{"formula": "InGaZnO4 (space group R3m) with 6.25% Y substitution on the Zn sublattice (7.7×10²⁰ cm⁻³)", "case": "crystalline, Ga and Zn in distinct layers, ordered neutral dopants, lattice constants fixed at pristine r2SCAN values, SOC neglected", "xc": "LAK on r2SCAN geometries", "remark": "the same calculation in HSE06 missed its lab check", "theoretical change in the band gap on doping (between the host-like band edges) [eV]": 0.092}
{"formula": "2H-MoTe2 (P63/mmc) substitutionally doped with sulfur to 2.6×10²⁰ cm⁻³ (1% of the tellurium sites)", "case": "bulk layered structure, periodically repeated neutral impurities, r2SCAN+rVV10 lattice of the pure host, spin-orbit coupling not included", "xc": "TASK on r2SCAN+rVV10 geometries", "remark": "the same calculation in HSE06 missed its lab check", "theoretical change in the band gap on doping (between the host-like band edges) [eV]": -0.003}
{"formula": "P-4m2 phase of GaAlAs2 with silicon substituted for 6.25% of its gallium atoms (6.8×10²⁰ dopants per cm³)", "case": "ordered alloy phase, periodic dopants in the neutral charge state, undoped r2SCAN lattice vectors, spin-orbit effects omitted", "xc": "HSE06 on r2SCAN geometries", "remark": "this method missed its lab check", "theoretical change in the band gap on doping (between the host-like band edges) [eV]": -0.088}
{"formula": "Si3Ge (P-4m2) with Bi on 3.12% of the Ge sites (3.8×10²⁰ cm⁻³)", "case": "ordered alloy, periodic array of neutral dopants, at the undoped r2SCAN lattice, no spin-orbit coupling", "xc": "r²SCAN", "remark": "the same calculation in HSE06 missed its lab check", "theoretical change in the band gap on doping (between the host-like band edges) [eV]": -0.113}
{"formula": "GaP (F-43m) with O on 1.56% of the P sites (3.9×10²⁰ cm⁻³)", "case": "periodic array of neutral dopants, at the undoped r2SCAN lattice, no spin-orbit coupling", "xc": "r²SCAN", "remark": "not checked against measurements", "theoretical change in the band gap on doping (between the host-like band edges) [eV]": 0.061}
{"formula": "cadmium-doped γ-InSe, R3m, with Cd substituting for 6.25% of the In atoms (1.1×10²¹ /cm³)", "case": "bulk layered crystal, periodic neutral dopants, site beside 3 Se and 1 In (lower half of its layer, along z), undoped r2SCAN+rVV10 lattice, site symmetry 3m, no SOC", "xc": "r2SCAN on r2SCAN+rVV10 geometries", "remark": "the same calculation in HSE06 missed its lab check; another form is close in energy, and other methods may prefer it", "theoretical change in the band gap on doping (between the host-like band edges) [eV]": -0.063}
{"formula": "heavily doped InAs (F-43m) with 1.56% substitution of In by Ca ([Ca] = 2.8×10²⁰ cm⁻³)", "case": "non-SOC calculation, ordered array of charge-neutral dopants, undoped r2SCAN+rVV10 cell parameters", "xc": "TASK on r2SCAN geometries", "remark": "the same calculation in HSE06 missed its lab check", "theoretical change in the band gap on doping (between the host-like band edges) [eV]": 0.050}
{"formula": "aluminum-doped Ga2O3 in the α (R-3c) phase (Al on 3.12% of Ga sites, 1.3×10²¹ Al atoms per cm³)", "case": "neutral dopants arranged periodically, fixed undoped r2SCAN cell, without spin-orbit interaction", "xc": "LAK on r2SCAN geometries", "remark": "the same calculation in HSE06 missed its lab check", "theoretical change in the band gap on doping (between the host-like band edges) [eV]": 0.027}
{"formula": "InSb (F-43m) with Bi on 6.25% of the Sb sites (9.0×10²⁰ cm⁻³)", "case": "periodic array of neutral dopants, at the undoped r2SCAN+rVV10 lattice, no spin-orbit coupling", "xc": "TASK on r2SCAN geometries", "remark": "the same calculation in HSE06 missed its lab check", "theoretical change in the band gap on doping (between the host-like band edges) [eV]": -0.092}
{"formula": "wurtzite CdSe (P63mc) with an I-for-Se substitution level of 2.78%, 4.9×10²⁰ per cm³", "case": "non-SOC calculation, ordered array of charge-neutral dopants, undoped r2SCAN+rVV10 cell parameters", "xc": "r²SCAN", "remark": "the same calculation in HSE06 missed its lab check", "theoretical change in the band gap on doping (between the host-like band edges) [eV]": 0.007}
{"formula": "ZnSe (F-43m) with As on 6.25% of the Se sites (1.4×10²¹ cm⁻³)", "case": "periodic array of neutral dopants, at the undoped r2SCAN lattice, no spin-orbit coupling", "xc": "r²SCAN", "remark": "the same calculation in HSE06 missed its lab check", "theoretical change in the band gap on doping (between the host-like band edges) [eV]": -0.139}
{"formula": "F-43m phase of BP with Sn-for-B substitution at 3.12% of the B positions (doping level 1.3×10²¹ cm⁻³)", "case": "neutral dopants arranged periodically, fixed undoped r2SCAN cell, without spin-orbit interaction", "xc": "r²SCAN", "remark": "the same calculation in HSE06 missed its lab check", "theoretical change in the band gap on doping (between the host-like band edges) [eV]": -0.143}